Simulation summary

YTlGeBr6 in P312 by PBEsol → CBM effective mass 0.89 m0
BaSrAuP in F-43m, #216 by r²SCAN → CBM effective mass 0.17 m0
Mg₂AlBiO₆ in R3, #146 by r²SCAN → CBM effective mass 0.45 m0
Li₃Nb₂VCo₃Al₃ in Imm2, #44 by r²SCAN (remark: doubtful) → CBM effective mass 0.41 m0
Cs2CdSeS in Ima2 by r²SCAN → CBM effective mass 0.29 m0
Sr₂In₂O₅ in P4/mmm, #123 by PBEsol (remark: doubtful: the gap is so narrow that the bands may be inverted) → CBM effective mass 0.18 m0
Ca₂MgCdO₄ in Cmmm, #65 by PBEsol → CBM effective mass 0.26 m0
CsK₂LiCl₄ in Cmmm, #65 by HSE06 → CBM effective mass 0.44 m0
Cs2Rb2KNa3S4 in Fmm2 by r²SCAN → CBM effective mass 0.31 m0
Be4CdS5 in I-4m2 by PBEsol → CBM effective mass 0.43 m0
Rb₂NaLiBr₄ in P4mm, #99 by PBEsol → CBM effective mass 0.38 m0
Cd₂PbS₂Te in P3m1, #156 by HSE06 → CBM effective mass 0.30 m0
BaMgSe₂ in R3m, #160 by LDA → CBM effective mass 0.21 m0
ZnTl2SiSe4 in I-42m by PBEsol → CBM effective mass 0.28 m0
Rb₃AgI₂ in Immm, #71 by LAK (remark: doubtful) → CBM effective mass 0.80 m0
KTlPdCl3Br in Pm by PBEsol → CBM effective mass 0.87 m0
Al3PAs2 in Imm2 by PBEsol (remark: doubtful) → CBM effective mass 0.31 m0
NaAg₃HfSe₄ in P-43m, #215 by MS1 → CBM effective mass 0.27 m0
LiAuS in Cmcm, #63 by r²SCAN (remark: doubtful: it relaxed to a cell whose proportions differ from the given one's by over 8%) → CBM effective mass 0.40 m0
LiBeP in P4/nmm, #129 by PBEsol → CBM effective mass 0.32 m0
BaLaAgS3 in Cmcm by OFR2 → CBM effective mass 0.88 m0
Cs₃RbNa₂As₂ in P3m1, #156 by r²SCAN → CBM effective mass 0.17 m0
TlHSe in P-1, #2 by LDA (remark: doubtful: it relaxed to a cell whose proportions differ from the given one's by over 8%) → CBM effective mass 0.21 m0
AuC4N3 in Ima2 by r2SCAN+D3(BJ) (remark: doubtful: it relaxed to a cell whose proportions differ from the given one's by over 8%) → CBM effective mass 2.43 m0